Simulation summary

Crystal, Space group, Case, Method, Result, experiment
tetragonal diplatinum silicide, -, -, DFT-PBEsol, a-axis lattice constant 3.928 angstrom; c 5.951 angstrom; density 15.13 g/cc; mean nearest-neighbor separation 2.464 angstrom; min. internuclear distance 2.464 angstrom, "a = 3.933, c = 5.91 Å (tetragonal), density 16.268 g/cm³ (X-ray)"
A15 Ta3Ge, #223, "neutral Ge-on-Ta antisite, cell size N_atoms = 32", DFT-r2SCAN, average nearest-neighbor outward relaxation at the defect site 0.039 angstrom; greatest distance moved by any host atom 0.138 angstrom, -